Simulation summary

Crystal & Symmetry & System & Functional & Share of S p at the bottom of a free layer's empty states [%] \\
\hline
triclinic As2OS2 & P-1 & orbitals: As O S & r2SCAN+rVV10 & 32 \\